antipolar Pbca-ZrO2 with 12.5% of the host cations replaced by gadolinium and 3.12% of the oxygen sites left vacant to compensate, on a (111) polar-phase template at +2% epitaxial strain, in its own energetically favored orientation, one Zr28Gd4O62 quasirandom configuration; r2SCAN+rVV10; average Bader charge of Gd 2.21 e; average Bader charge of Zr 2.68 e; average Bader charge of O -1.35 e